Within MACE-MPA-0 (machine-learned potential), AuIn [Pnma] (+2.4% uniaxial strain parallel to [100]) is found to have an energy relative to the unstrained cell of 0.683 meV/atom and a uniaxial stress, positive in tension of 0.422 GPa. Fe2CoGe [F-43m] (+2% uniaxial strain along [001]) was studied in DFT-r2SCAN (remark: doubtful: the reference from which the result counts may be unsound), where its energy relative to the unstrained cell equals 0.350 meV/atom. Within DFT-PBEsol, InGeP [P3m1] ((0001) biaxial strain, ε = +0.75%) is found to have an energy relative to the unstrained cell of 1.059 meV/atom and a mean in-plane stress, positive in tension of 1.014 GPa. In$_{2}$SbAs [P-4m2] (-1% uniaxial strain parallel to [110]) was studied in DFT (LDA), where its energy relative to the unstrained cell equals 0.305 meV/atom and its uniaxial stress, positive in tension equals -0.373 GPa. Within MACE-MPA-0 (machine-learned potential), YCo$_{3}$ [R-3m] (+2.4% [0001] uniaxial strain, lateral dimensions fixed) is found to have an energy relative to the unstrained cell of 5.590 meV/atom and a uniaxial stress, positive in tension of 5.013 GPa. A sheet of B2NSb (+0.75% biaxial strain in its plane) was studied in LAK, where its energy relative to the unstrained cell equals 1.158 meV/atom and its mean in-plane stress, positive in tension equals 0.794 N/m. Within PET-OMat-S (machine-learned potential), WS$_{3}$ [Pm-3m] (-0.5% uniaxial strain parallel to [111]) is found to have an energy relative to the unstrained cell of 0.138 meV/atom and a uniaxial stress, positive in tension of -0.320 GPa. Within DFT-r2SCAN, Sr$_{2}$Cu$_{2}$O$_{5}$ [Pbam] (-3% [001] uniaxial strain, lateral dimensions fixed) (remark: doubtful) is found to have an energy relative to the unstrained cell of 8.218 meV/atom. Within PET-OMat-S (machine-learned potential), ordered In0.2Ga0.2Al0.6Sb [#160] (ε_biax = +1.5% in the (0001) plane) is found to have an energy relative to the unstrained cell of 4.117 meV/atom and a mean in-plane stress, positive in tension of 1.379 GPa. VFe5S8 [Pm] (-0.8% biaxial strain in the (001) plane) was studied in CHGNet 0.3.0 (machine-learned potential), where its energy relative to the unstrained cell equals 0.481 meV/atom and its mean in-plane stress, positive in tension equals -0.555 GPa. MnNi$_{5}$Fe$_{2}$ [I4/mmm] ((001) biaxial strain, ε = -2%) was studied in DFT-PBEsol (remark: doubtful), where its energy relative to the unstrained cell equals 7.484 meV/atom. Within rev-vdW-DF2, BiBr$_{3}$ [P2$_{1}$/c] (+1% [010] uniaxial strain, lateral dimensions fixed) is found to have an energy relative to the unstrained cell of 0.130 meV/atom and a uniaxial stress, positive in tension of 0.218 GPa.